| Crystal | System | Functional | Remark | P_z(film center)/P_z(bulk) [%] |
|---|---|---|---|---|
| a shorted capacitor of tetragonal (P4mm) BaTiO3 (001) between Pt(001) electrodes | 17 cation planes thick, ending in BaO, fcc Pt strained to fit the film, abrupt single-domain model, with Pb in place of all the outermost cations at its top interface, polarized toward the top interface | r2SCAN+rVV10 | not checked against measurements | 96 |
| a shorted capacitor of polar (Pca21) Hf0.5Zr0.5O2 (111) between Ir(111) electrodes | 6 cation planes thick, ordered alloy, fcc Ir strained to fit the film, abrupt single-domain model, polarization counted from cubic fluorite, with 1/2 N added for each outermost cation at its top interface, polarized away from the top interface | r2SCAN+rVV10 | not checked against measurements | 81 |
| ferroelectric orthorhombic (Pca2_1) Hf0.5Zr0.5O2(111) sandwiched between short-circuited Rh(111) electrodes | 6 cation planes thick, ordered alloy, fcc Rh strained to fit the film, abrupt single-domain model, polarization counted from cubic fluorite, with 1/2 O removed for each outermost cation at its top interface, polarized toward the top interface | r2SCAN+rVV10 | not checked against measurements | 96 |
| shorted MFM stack of HfN(110)/o-Hf0.5Zr0.5O2(001) (Pca21)/HfN(110) | 8 cation monolayers, chemically ordered, rocksalt HfN epitaxially strained to the ferroelectric, atomically sharp interfaces, monodomain, P referenced to the Fm-3m fluorite phase | r2SCAN+rVV10 | not checked against measurements; the electrode is strained by up to 5.1% | 92 |